Computed values

Crystal  Symmetry  Case  Theory  r2SCAN molecular adsorption energy of H$_{2}$S [eV]
orthorhombic Pd$_{5}$BaSi$_{2}$(001) surface  Immm  -  DFT-r2SCAN  -0.82
orthorhombic Ru$_{3}$Ni$_{3}$Ta$_{2}$(112) surface  Pmmm  -  DFT-r2SCAN  -1.40
CrPd6Te2  I4mm  (001) surface  DFT-r2SCAN  -0.41
hexagonal Ga$_{3}$Pd$_{2}$Sr(11$\bar{2}$1) surface  P6/mmm  -  DFT-r2SCAN  -0.51
Pd2PtP  Pnma  (011) surface  DFT-r2SCAN  -0.56
CoNiPt2  P4/mmm  (102) surface  DFT-r2SCAN  -0.75
tetragonal Ni$_{6}$WTi(112) surface  P4/mmm  -  DFT-r2SCAN  -1.09
orthorhombic RuNi$_{3}$Si$_{2}$(102) surface  Pmc2$_{1}$  -  DFT-r2SCAN  -0.93
monoclinic Pd$_{6}$Mg$_{5}$Sc(001) surface  P2/m  -  DFT-r2SCAN  -0.37
orthorhombic ZnNiGd(210) surface  Pnma  -  DFT-r2SCAN  -0.65
orthorhombic Pd$_{3}$Sb(100) surface  Pmma  -  DFT-r2SCAN  -0.66
cubic GaPtZr$_{6}$(111) surface  Pm$\bar{3}$  -  DFT-r2SCAN  -1.01
Ca2Pd9Ge3  C2/c  (10-1) surface  DFT-r2SCAN  -0.79
SmPd2Ga  Pnma  (101) surface  DFT-r2SCAN  -0.81
tetragonal Pd$_{4}$Mn(121) surface  I4/m  -  DFT-r2SCAN  -0.78
tetragonal Pd$_{2}$Tb$_{5}$Sb(001) surface  I4/mcm  -  DFT-r2SCAN  -0.85